{"formula": "AlNiLa", "sg": "C2/m", "case": "+1.12% shear strain between [010] and [100]", "xc": "r²SCAN", "theoretical band gap [eV]": 0.00, "lab value": "unstrained AlNiLa (phase not stated): band gap = 0 eV (a metal, no gap)"}
{"formula": "ordered WSe1.25Te0.75", "sg": "Cm", "xc": "HSE06@PBE", "theoretical band gap [eV]": 1.28}
{"formula": "ordered Sc0.6Al0.2Ga0.2N", "sg": "Imm2", "xc": "GGA-PBEsol", "theoretical band gap [eV]": 0.59}
{"formula": "In4BAs3Sb2", "sg": "Cm", "case": "-1% biaxial strain in the (001) plane", "xc": "r²SCAN", "theoretical band gap [eV]": 0.00}
{"formula": "TiPb2O4", "sg": "I4/mmm", "case": "at 12 GPa", "xc": "LDA (VWN)", "theoretical band gap [eV]": 1.12}
{"formula": "ordered Cu5Al0.5In0.5", "sg": "P-62m", "xc": "vdW-DF-cx", "theoretical band gap [eV]": 0.00}
{"formula": "ordered Cs0.5Rb0.5F2", "sg": "I41/amd", "xc": "r2SCAN+SOC", "theoretical band gap [eV]": 0.56}
{"formula": "Sn2Cu2Y", "sg": "P4/nmm", "case": "+1% biaxial strain in the (001) plane", "xc": "HSE12s", "theoretical band gap [eV]": 0.00}